DFT results

r2SCAN gives KYNb2O6 (I-42m) a density of 5.422 g/cm3, an average nearest-neighbor distance of 2.125 Å, a unit-cell edge length a of 5.577 Å, a cell parameter along the c axis of 8.071 Å and an average distance from the Y site to its 12 nearest neighbors of 2.815 Å.

r2SCAN gives Pt₇Si (Fm3̄m) a density of 19.25 g/cm3, an average nearest-neighbor distance of 2.770 Å, a unit-cell edge length a of 7.834 Å and an average distance from the Si site to its 12 nearest neighbors of 2.770 Å.